[DFT (PBEsol)] Zn₂SnGeN₄ in Pmn2₁: atomic volume = 12.3 Å3/atom
[SevenNet-l3i5 (machine-learned potential)] Ge₂ZrSnO₆ in Pm: atomic volume = 14.4 Å3/atom
[DFT (PBEsol)] Ag₂Cd₂InGa in Pm: atomic volume = 19.3 Å3/atom
[PET-OMat-S (machine-learned potential)] TaCo4Ge5 in P4/mmm: atomic volume = 13.3 Å3/atom
[HSE06+D3] C₄H₁₂Br₄FeN in F4̄3m: atomic volume = 15.5 Å3/atom
[hybrid DFT (HSE06)] Eu₂In₆Cd in P3̄m1: atomic volume = 27.6 Å3/atom
[DFT (PBEsol)] RuAgCu₂ in P2/m: atomic volume = 13.3 Å3/atom
[HISS+SOC] LaNiAs₂ in P4/nmm, biaxial ε_∥ = -1%, (001) plane: atomic volume = 20.1 Å3/atom